| Crystal | Space group | System | Method | Remark | Result |
|---|---|---|---|---|---|
| amorphous HfO2 with 6.7 OH per nm² | - | reaction O-[C4H12NSi]* + Hf(MeCp)2Me2 → O-Hf(MeCp)2Me* + [C4H12NSi]Me (Hf(MeCp)2Me2 = dimethylbis(methylcyclopentadienyl)hafnium) at a full inhibitor layer of bis(dimethylamino)dimethylsilane (bound by SiMe2(NMe2)2 + H* → SiC4H12N* + C2H7N; 1.7 per nm²), less one molecule per cell,, 1.19 nm² cell, gas at 10 Pa | transition-state theory on HSE06-D3(BJ)//r²SCAN+rVV10 | not checked against measurements; an unconfirmed saddle; one patch of a glass that a learned potential made; other bonds change too; with estimated vibrations | common logarithm of the net per-site reaction rate in s⁻¹ at 150 °C, competition from other reactions ignored -25.7; common logarithm of the net per-site reaction rate in s⁻¹ at 250 °C, competition from other reactions ignored -18.8; common logarithm of the net per-site reaction rate in s⁻¹ at 350 °C, competition from other reactions ignored -15.9 |
| Ru<sub>2</sub>Si | Pnma, orthorhombic | point defect Vac<sub>Si</sub> | RPBE + dilute-defect thermodynamics | not checked against measurements | low-temperature effective formation energy at exact stoichiometry 2.62 eV |
| CH<sub>3</sub>NCH<sub>2</sub> on the (111) surface of molybdenum | - | - | rev-vdW-DF2 | this method missed its lab check | E<sub>ad</sub> (negative = bound) -2.32 eV; ΔE<sub>f</sub> (vs. CH<sub>4</sub>(g), NH<sub>3</sub>(g), H<sub>2</sub>(g)) 0.79 eV |
| unpassivated, adsorbate-free Si(001) surface, 2×1 | - | reaction GeH3CH3(g) → GeH2CH3* + H* (dissociative adsorption) at the two atoms of one dimer (bare Si and bare Si), 2.36 nm² cell | rev-vdW-DF2//r²SCAN+rVV10 | r2SCAN+rVV10 missed its lab check on barriers | E<sub>a</sub> (relative to the adsorbed state) 0.34 eV; apparent activation energy (TS relative to the separated reactants) -0.24 eV; reverse barrier 2.03 eV |
| an isolated pair of neutral Sr and Pd atoms | - | lowest electronic state found, spin-unrestricted | scalar-relativistic MP2 | unlike r2SCAN's | N↑ − N↓ at 0.45 Å separation 2; N↑ − N↓ at 0.6 Å separation 0.00 |
| CoSi<sub>2</sub> | Fm-3m, cubic | point defect Ti<sub>Si</sub>, rich limits set by the pure elements or spontaneous vacancies, ignoring other compounds | RPBE on r²SCAN geometries | not checked against measurements | E<sub>sol</sub>(Ti), Co-rich, μ_Ti = E<sub>bulk</sub>(Ti) -0.82 eV; E<sub>sol</sub>(Ti), Si-rich, μ_Ti = E<sub>bulk</sub>(Ti) -0.20 eV |
| the gas-phase reaction SeMe(iBu) → SeMe + iBu | - | - | PBE0-D3(BJ) | - | BDE at 298 K 254.0 kJ/mol; molar reaction entropy Δ_rS_m at 298 K and 1 bar 175 J/(mol K) |
| ZrHfO<sub>4</sub> | P-1, triclinic | point defect As<sub>O</sub>, an ordered alloy, on the 2i site with 1 Hf + 2 Zr + 1 O neighbours at a mean 2.20 Å | r²SCAN with HSE06 band edges | the host's gap may be too narrow; this method missed its lab check | transition level (+3/+1) above E<sub>v</sub> 2.67 eV; transition level (+3/+1) below E<sub>c</sub> 2.71 eV; transition level (+1/-1) above E<sub>v</sub> 3.42 eV; transition level (+1/-1) below E<sub>c</sub> 1.96 eV |
| H-loss channel forming SiH<sub>2</sub>ClSiH<sub>2</sub>⁻ in DEA to gaseous Si<sub>2</sub>H<sub>5</sub>Cl | - | parent molecule: chlorodisilane | CCSD(T)//ωB97X-D3(BJ) | not checked against measurements | E<sub>th</sub> (thermochemical, 0 K) 1.57 eV |
| pristine Cu<sub>2</sub>O(111) | - | ordered monolayer of the thiol C4H10S (R-SH → RS* + H*, R = butyl, H* on a surface anion), 3.23 molecules per nm², 1 per cell | rev-vdW-DF2 | a non-stoichiometric surface may be more stable; includes a rearrangement of the surface | no. of gauche bonds in tails 0 per cell; number of adsorbate–surface bonds averaged over the molecules 2 per molecule; avg. bond length, adsorbate S to substrate Cu 2.19 angstrom |
| Ti(cyclo[CCHCHCHCH]) adsorbed on Si-terminated TiSi(210) (axes b < c < a) | - | - | rev-vdW-DF2 | - | net Bader charge of the adsorbate -0.41 e; adsorption-induced work function shift Δφ for a surface area of 0.97 nm² per adsorbate -0.84 eV; largest harmonic frequency of the adsorbed species 3128 1/cm |
| an extra Cu atom in amorphous Sc2O3 | - | charge 0, mean over cells' lowest sites | HSE06 on r²SCAN geometries | not checked against measurements; a learned potential made the glass; charge or spin leaves the guest in some cells | E<sub>sol</sub> vs. isolated Cu atom -0.56 eV |